DFT results

1. amorphous In72Ge28 oxide: r²SCAN (remark: a learned potential made the glass) static dielectric constant 13.867
2. melt-quenched amorphous Al0.79P0.21O1.71: r²SCAN (remark: a learned potential made the glass) static dielectric constant 6.702
3. melt-quenched amorphous Al0.51Ti0.4Mg0.09O1.655: r²SCAN (remark: a learned potential made the glass) static dielectric constant 15.456
4. amorphous Nb53Ta47 oxide: r²SCAN (remark: a learned potential made the glass) static dielectric constant 21.845
5. melt-quenched amorphous Ga0.25Ge0.4Se0.35: r²SCAN (remark: a learned potential made the glass) static dielectric constant 16.696
6. melt-quenched amorphous Si0.56B0.2La0.14Y0.1O1.78: r²SCAN (remark: a learned potential made the glass) static dielectric constant 7.850
7. melt-quenched amorphous Ti0.52La0.48O1.76: r²SCAN (remark: a learned potential made the glass) static dielectric constant 25.582
8. melt-quenched amorphous Hf0.83La0.1Sc0.07O1.92: r²SCAN (remark: a learned potential made the glass) static dielectric constant 18.837